First-principles data

* VCrPd₆ (#123), v_Cr (q = 0) defect, 32-atom supercell, elemental reference states: DFT (PBEsol) ΔEf 1.1 eV
* IrPd₃ (#139), Oᵢ (q = 0) defect, 32-atom simulation cell, Ir-rich chemical potentials: r2SCAN meta-GGA ΔEf 1.1 eV
* Ag₂Zn₇ (#162), Hᵢ (q = 0) defect, 27-atom simulation cell, Zn-rich chemical potentials: PET-OMat-S (machine-learned potential) ΔEf 0.7 eV
* scheelite-type YVO₄, neutral vanadium-on-Y antisite defect, 24-atom supercell, elemental reference states: AM05 (remark: doubtful: it includes the strain energy of another functional's geometry) ΔEf 6.1 eV
* Cs₂PdH₄ (#136), V_Pd (q = 0) defect, 28-atom supercell, elemental reference states: r2SCAN meta-GGA ΔEf 2.2 eV
* HfZrTi₄N₆ (#156), V_Zr (q = 0) defect, 48-atom supercell, elemental reference states: r²SCAN+SOC (remark: doubtful: it includes the strain energy of another functional's geometry) ΔEf 2.5 eV
* WZn₆ (#225), V_W (q = 0) defect, 28-atom simulation cell, Zn-rich chemical potentials: DFT (PBEsol) ΔEf 2.4 eV
* Mg₃InAlO₆ (#160), V_O (q = 0) defect (site 6 of 6), 33-atom supercell, elemental reference states: DFT (PBEsol) ΔEf 4.7 eV